Computed values

Crystal & Space group & Case & lab value & Theory & Remark & Surface formation energy [J m-2] \\
\hline
(101)-oriented manganese disilicide surface & I4/mcm & d$_{slab}$ = 9.0 Å & - & r2SCAN meta-GGA & doubtful: it includes the strain energy of another functional's geometry & 1.8 \\
(110)-oriented indium(III) phosphide surface & - & d$_{slab}$ = 8.4 Å & surface energy 0.86 J/m² ((110) face, fracture surface energy) & CHGNet 0.3.0 (machine-learned potential) & - & 0.2 \\
NiH & Fm-3m & (001) surface, 7.4 Å film & - & BLYP & - & 0.9 \\
(10$\bar{1}$0)-oriented wurtzite gallium antimonide surface & P6$_3$mc & d$_{slab}$ = 15.2 Å & - & revPBE & doubtful: it includes the strain energy of another functional's geometry & 0.3 \\